At the r²SCAN+SOC level, HfSiV in P-62m, no. 189 shows a magnetization M of 0.39 μB per atom.